Calculated properties

[WC] (110) Al2Ni3Co2 surface [#12], 9.8 Å thin film (remark: doubtful: it includes the strain energy of another functional's geometry): specific surface energy = 2.78 J/m²
[r2SCAN] (100) CuCa2O3 surface [#71], 8.1 Å thin film: mean NN distance = 2.002 Å, separation of the film's two opposite outermost atomic planes = 6.603 Å, min. internuclear distance = 1.892 Å
[vdW-DF3-opt2] ZnPt5 [#123] (remark: doubtful: it includes the strain energy of another functional's geometry): E_f = -0.18 eV atom⁻¹
[HSE12s] Au5Ni13Li2 [#12], middle dopant pair (remark: doubtful: the run may have ended in a false, metastable or unconverged electronic or spin state): near-Fermi-level density of states (DOS, window half-width ≈ 0.4 eV) = 0.226 states/eV per atom, DOS spin polarization near EF = -8.04 %, net magnetic moment of the simulation cell (spin only) = 12.85 μ_B, largest on-site spin moment = 1.026 μ_B
[HSEsol+SOC] YSc2S3 [P-3m1], (10-10) surface, 9.6 Å film: calculated bandgap energy = 0.00 eV
[HSE06] Ti8C3P2N3 [#164]: bulk modulus = 248 GPa
[vdW-DF-C09] (100) Ru5V3 surface [#55], 10.4 Å thin film: calculated bandgap energy = 0.00 eV
[HSE06] CdSbP [C2], Sn substituting for Sb, 1 in 8: substitution energy E_sub = 0.95 eV
[r2SCAN] (110) CuW4Ta5 surface [#123], 9.1 Å thin film: near-Fermi-level density of states (DOS, window half-width ≈ 0.2 eV) = 0.814 states/eV per atom
[PBEsol] Rh3Ta [#166]: bulk modulus = 294 GPa
[PBEsol] (100) AlAg2F5 surface [#71], 9.2 Å thin film: specific surface energy = 0.56 J/m²
[HSE06+D3(BJ)] ordered Hf0.8Zr0.2S2 [#164], neutral interstitial Zr (Zr_i), 60 atoms per supercell, pure elements as reference (remark: doubtful: it includes the strain energy of another functional's geometry): formation energy E_f = -1.52 eV